First-principles data

At the DFT-PBEsol level, Cs2PdS2 in Immm, no. 71 (remark: without LO-TO splitting) shows a highest zone-center phonon of 315 cm⁻¹.
At the DFT (r2SCAN) level, In3NAsSb in Cm, no. 8 shows a calculated band gap of 0.00 eV.
According to MACE-MPA-0 (machine-learned potential), ordered Ga0.5Al0.5P in P3m1, no. 156 (under uniaxial strain of +3% in the [11-20] direction) has an energy relative to the unstrained cell of 6.399 meV/atom and a uniaxial stress, positive in tension of 3.223 GPa.
According to DFT (LDA), PbCd2S3 in Imm2, no. 44 (under uniaxial strain of +1.5% in the [001] direction) has a calculated smallest direct gap of 1.846 eV.
At the HSEsol+SOC level, Cs4Cu3Ag in Pmm2, no. 25 shows a volume of 39.5 Å³ per atom.
At the DFT (r2SCAN) level, Ti3Nb3Al2C4 in P3m1, no. 156 shows a volume of 13.0 Å³ per atom.
According to DFT-PBEsol, Cr3Fe3Ir2N2 in Fmmm (remark: doubtful) has a Poisson's ratio (Hill average) of 0.239, a longitudinal speed of sound in a polycrystal of 6.467 km/s, a transverse speed of sound in a polycrystal of 3.786 km/s and an elastic Debye temperature of 569.4 K.
At the hybrid DFT (HSE06) level, Ga2Al3PSb4 in R3m (+4.5% shear strain between [0001] and [11-20]) shows a calculated band gap of 0.63 eV.
At the DFT (r2SCAN) level, BaMgGa3 in F222, no. 22 shows a volume of 23.7 Å³ per atom.
According to DFT (r2SCAN), HfTi2Au2NiAl3 in Amm2 (remark: doubtful) has a phonon-limited resistivity at 300 K of 116.0 μΩ cm.
At the vdW-DF3-opt2 level, GaAsS4 in I-4 (at 4.5 GPa) shows a calculated smallest direct gap of 1.500 eV.
At the vdW-DF-C09 level, Mg2NiZn in Fm-3m, no. 225 shows a volume of 15.0 Å³ per atom.